Calculated properties

crystal	case	method	remark	E(solute at its most stable site on either fracture surface) − E(solute on a substitutional site in bulk W) [eV]
Cl solute at the Σ5(310)[001] STGB in bcc W	1 solute atom per 0.79 nm²	DFT-r2SCAN	not checked against measurements	-7.91